Simulation summary

r²SCAN ΔSCF on r²SCAN+rVV10 geometries run on clean m-ZrO₂(1̄11), surface O atom (bonded to 2 Zr, and to C of the adsorbate; level with the adsorbate-free surface's top heavy atom) beside intact adsorbed EtCOOH, adsorption density 0.75 nm⁻² (remark: its lab check passed, but had no case like this; at best metastable, as a reacted form is lower; a bond of the surface opens) finished: O 1s BE (vs. E_vac of the adsorbate-free surface, one-point calibration to experiment) = 536.53 eV, O 1s chemical shift referenced to the substrate's own O 1s line = 1.38 eV, initial-state term of ΔEB(O 1s) relative to the substrate line = 0.67 eV, relaxation contribution to the O 1s chemical shift with respect to the substrate peak = 0.71 eV
ωB97M-V/SMD//B3LYP-D4 run on wet-etch step in which H₃PO₄ in water breaks the Ga-Sb bond of the GaSb cluster model GaCl₂(H₂O)-SbH₂, 3 additional explicit water molecules, 1 M etchant, pathway in which the metal first binds the incoming group (remark: this method missed its lab check; includes the metal's uptake of water; the metal may hold too few waters) finished: E_elec(RC) rel. to isolated reactants = -58.3 kJ/mol, electronic energy of the first transition state relative to the separated reactants (Ga-O forms, Ga-O breaks and 2 H transfers) = -18.2 kJ/mol, relative electronic energy of IM1 with the bond uncleaved and a new non-water group on the metal center (separated reactants as zero) = -78.4 kJ/mol, second-step (2 H transfers) transition-state electronic energy relative to the reactants at infinite separation = 11.9 kJ/mol, electronic energy of the second intermediate (bond intact, new non-water ligand on the metal) relative to separated reactants = -28.1 kJ/mol, electronic energy of the third transition state relative to the separated reactants (Ga-O forms and Ga-Sb breaks) = -10.2 kJ/mol
r²SCAN ΔSCF run on cuprite Cu₂O, Mg–vacancy defect pair (MgCu–VO), charge -1, atom: Cu with 1 O at 1.94 Å and 3 Cu at 2.41 to 2.48 Å, bonded to the defect's own Cu (remark: such values missed their lab check, which had only other elements) finished: Cu 2p core-level shift (CLS) referenced to the ideal bulk crystal = -0.60 eV, initial-state term of ΔEB(Cu 2p) (defective minus perfect crystal) = -0.51 eV, core-hole screening component of the copper 2p XPS chemical shift vs. the defect-free crystal = -0.09 eV
r²SCAN on HSE06 geometries run on baddeleyite-type HfO₂, In–Zr defect pair (InHf–ZrHf), +1 charge state, S = 1, near-C1 symmetry finished: combined contribution of all hafnium atoms to the net spin magnetisation = -0.06 electrons, combined contribution of all indium atoms to the net spin magnetisation = 0.00 electrons, combined contribution of all oxygen atoms to the net spin magnetisation = 2.08 electrons, combined contribution of all zirconium atoms to the net spin magnetisation = -0.02 electrons